Computed values

According to r2SCAN meta-GGA, Ga substituting for Cd in CdZn3SeTe3 (space group R3m) (1 in 4) has a lattice parameter a of 4.329 Å, a lattice parameter c of 42.30 Å, an average bond length at the dopant site (4 nearest neighbors) of 2.644 Å and a change in average atomic volume of -0.117 %.